DFT results

- amorphous HfO2 with 6.7 OH per nm², reaction [C2H5O]* + Hf(NEtMe)4 → NEtMe* + [C2H5O]Hf(NEtMe)3 (Hf(NEtMe)4 = tetrakis(ethylmethylamido)hafnium) at a full inhibitor layer of ethanol (bound by EtOH + OH* → C2H5O* + H2O; 5.9 per nm²), less one molecule per cell,, 1.19 nm² cell: HSE06-D3(BJ)//r²SCAN+rVV10 (remark: not checked against measurements; crowded by its periodic images; from a constrained structure, not a true saddle; one patch of a glass that a learned potential made) activation barrier from the adsorbed state 2.18 eV
- bare TiN(100) surface, reaction [CHO2]* + Mo(CO)6 → [CHO2]Mo(CO)5* + CO at a full inhibitor layer of HCOOH (bound by HCOOH → CHO2* + ½ H2; 5.6 per nm²), less one molecule per cell,, 1.78 nm² surface unit cell: optB88-vdW//r²SCAN+rVV10 (remark: not checked against measurements; from a constrained structure, not a true saddle; its electronic state is in doubt) activation barrier from the adsorbed state 1.60 eV
- native oxide of tungsten, modeled as amorphous WO<sub>3</sub> with 4.1 OH per nm², reaction C4H10O3P* + H* → BuPO3H2 at a full inhibitor layer of butylphosphonic acid (bound by BuPO3H2 + OH* → PC4H10O3* + H2O; 1.4 per nm²), 1.46 nm² surface unit cell: r²SCAN+rVV10 (remark: this method missed its lab check on layers' densities and losses; one patch of a glass that a learned potential made; the reference surface relaxed to a lower form) activation energy 0.16 eV, reaction energy to the adsorbed products 0.15 eV, reaction energy to the separated products 2.60 eV, product desorption energy 2.45 eV
- bare (110) face of tungsten, reaction WF6 → WF5* + F* at a full inhibitor layer of acetylacetone (enol) (bound by Hacac → C5H7O2* + ½ H2; 2.7 per nm²), 1.48 nm² surface unit cell: rev-vdW-DF2//r²SCAN+rVV10 (remark: not checked against measurements; the adsorbed precursor is ionized, so this holds only at about one per cell; the inhibitors move aside, over an unknown barrier; the top may be a constrained point on the way into the layer) activation barrier from the adsorbed state 1.68 eV
- hydrogen-terminated 4H-SiC(0001) surface with one H bonded to each topmost Si, reaction Mo(PhEt)2 → Mo(PhEt)* + PhEt (Mo(PhEt)2 = bis(ethylbenzene)molybdenum), 0.98 nm² surface unit cell: rev-vdW-DF2//r²SCAN+rVV10 (remark: r2SCAN+rVV10 missed its lab check on barriers; a lower path may exist; crowded by its periodic images; on the hexagonally stacked one of this polytype's two terraces) activation barrier from the adsorbed state 2.23 eV
- pristine cubic TaN(100), distorted, reaction MoOF4 → MoF4* + O*, 1.54 nm² surface unit cell: r²SCAN+rVV10 (remark: this method missed its lab check on barriers; a lower path may exist; a structure isn't fully relaxed; the ideal slab's distortion is peculiar to this cell) activation barrier from the adsorbed state 1.31 eV, transition-state energy relative to the separated reactants -5.25 eV
- Si(110) at 1 ML H coverage (one H on every top-layer Si), reaction Si-H* + GeCl4 → Si-Cl* + GeHCl3, 1.25 nm² surface unit cell: rev-vdW-DF2//r²SCAN+rVV10 (remark: r2SCAN+rVV10 missed its lab check on barriers) activation barrier from the adsorbed state 1.61 eV, transition-state energy relative to the separated reactants 1.30 eV
- bare amorphous Al<sub>2</sub>O<sub>3</sub> surface, reaction Ru(tmm)(CO)3 → Ru(tmm)(CO)2* + CO (Ru(tmm)(CO)3 = tricarbonyl(trimethylenemethane)ruthenium), 1.11 nm² surface unit cell: ωB97M-V//r²SCAN+rVV10 (remark: r2SCAN+rVV10 missed its lab check on barriers; one patch of a glass that a learned potential made; the adsorbed molecule has a nearly broken bond) activation barrier from the adsorbed state 1.19 eV
- CH3-terminated a-SiO<sub>2</sub> (a proxy for SiOCH, with Si-CH<sub>3</sub> and OH coverages of 2.8 and 1.4 nm⁻², respectively) holding the species formed in O-H* + WCl<sub>5</sub> → O-WCl<sub>4</sub>* + HCl, reaction WCl4* + H2 → WHCl3* + HCl, 1.45 nm² surface unit cell: HSE06-D3(BJ)//r²SCAN+rVV10 (remark: not checked against measurements; one patch of a glass that a learned potential made; the reference surface relaxed to a lower form; the slab may have a lower form) activation barrier from the adsorbed state 0.95 eV, transition-state energy relative to the separated reactants 0.90 eV, reaction energy to the adsorbed products, relative to the separated reactants 0.51 eV, net reaction energy with reactants and products at infinite separation 0.89 eV, product desorption energy 0.38 eV
- (2×2) oxygen-covered Ru(0001) surface (¼ ML in threefold hcp sites), reaction Hf(OtBu)4 → C16H35HfO4* + H* (by C-H scission, on the surface's metal atoms; Hf(OtBu)4 = tetrakis(tert-butoxo)hafnium), 1.76 nm² surface unit cell: rev-vdW-DF2//r²SCAN+rVV10 (remark: r2SCAN+rVV10 missed its lab check on barriers; includes a rearrangement of the surface) activation barrier from the adsorbed state 0.49 eV
- a-Si<sub>3</sub>N<sub>4</sub> with 4.3 NH<sub>2</sub>/nm² and 4.3 NH/nm², reaction N-H* + Si(NCO)4 → N-Si(NCO)3* + HNCO, 1.16 nm² surface unit cell: rev-vdW-DF2//r²SCAN+rVV10 (remark: r2SCAN+rVV10 missed its lab check on barriers; its edge-sharing tetrahedra may be unusually reactive; one patch of a glass that a learned potential made; the slab has a lower form) activation barrier from the adsorbed state 0.42 eV, transition-state energy relative to the separated reactants -0.40 eV
- hydroxylated monoclinic ZrO2(-111), with 4.5 bridging OH per nm², carrying the product of O-H* + MoO2Br2 → O-MoO2Br* + HBr, reaction MoO2Br* + H2 → (MoO2Br·H2)* (with its H-H bond parted), 1.33 nm² cell: ωB97M-V//r²SCAN+rVV10 (remark: not checked against measurements) activation barrier from the adsorbed state 1.89 eV, transition-state energy relative to the separated reactants 1.69 eV
- wurtzite CoO(0001) with 5.7 bridging OH per nm² (a model of cobalt's native oxide), reaction Ru(cymene)(chd) → C16H21Ru* + H* (by C-H scission, and then H2O leaves to the gas, taking the surface's OH with it; Ru(cymene)(chd) = (1,3-cyclohexadiene)(p-cymene)ruthenium), 1.40 nm² cell: r²SCAN+rVV10 (remark: this method missed its lab check on barriers; a lower path may exist) activation barrier from the adsorbed state 1.29 eV, transition-state energy relative to the separated reactants 0.03 eV
- bare (111) face of platinum, reaction MoCl5 → MoCl4* + Cl* at a full inhibitor layer of pyridine (bound by pyridine → C5H4N* + ½ H2; 4.2 per nm²), 1.67 nm² surface unit cell: r²SCAN+rVV10 (remark: not checked against measurements; the adsorbed precursor is ionized, so this holds only at about one per cell) activation barrier from the adsorbed state 1.00 eV
- N-MoO<sub>2</sub>Br* on AlN(0001) (surface Al terminated by 75% NH<sub>2</sub> and 25% NH<sub>3</sub>), formed by reaction of MoO<sub>2</sub>Br<sub>2</sub> with N-H* and elimination of HBr, reaction MoO2Br* + H2 → MoHO2* + HBr, 1.00 nm² surface unit cell: r²SCAN+rVV10 (remark: not checked against measurements; an unconfirmed saddle; the polar slab has an unscreened field; the precursor's own reaction is doubtful) activation barrier from the adsorbed state 1.46 eV, transition-state energy relative to the separated reactants 1.38 eV
- bare (0001) face of cobalt, reaction Si(nPr)(OMe)3 → C6H15O3Si* + H* (by C-H scission; Si(nPr)(OMe)3 = trimethoxy(propyl)silane), 1.47 nm² surface unit cell: RPBE//r²SCAN+rVV10 (remark: r2SCAN+rVV10 missed its lab check on barriers) activation barrier from the adsorbed state 1.16 eV, transition-state energy relative to the separated reactants 1.82 eV
- bare (111) face of copper, reaction Si(NCO)4 → Si(NCO)3* + NCO*, 0.88 nm² surface unit cell: RPBE//r²SCAN+rVV10 (remark: r2SCAN+rVV10 missed its lab check on barriers; a higher saddle may lie on the way; an unconfirmed saddle) activation barrier from the adsorbed state 1.62 eV, transition-state energy relative to the separated reactants 2.16 eV
- bare (110) face of molybdenum, reaction CHO2* + H2 → HCOOH + H* at a full inhibitor layer of HCOOH (bound by HCOOH → CHO2* + ½ H2; 7.2 per nm²), 1.54 nm² surface unit cell: optB88-vdW//r²SCAN+rVV10 (remark: r2SCAN+rVV10 missed its lab check on layers' densities and losses; a lower path may exist; the saddle may be that of another motion) activation barrier from the adsorbed state 1.58 eV, transition-state energy relative to the separated reactants 1.45 eV
- H-terminated Si<sub>0.5</sub>Ge<sub>0.5</sub>(100)-(2×1) (one H per dimer atom), reaction Si-H* + SiCl4 → Si-Cl* + SiHCl3, 1.22 nm² surface unit cell: HSE06-D3(BJ)//r²SCAN+rVV10 (remark: r2SCAN+rVV10 missed its lab check on barriers; one random arrangement of the alloy) activation barrier from the adsorbed state 1.51 eV, transition-state energy relative to the separated reactants 1.03 eV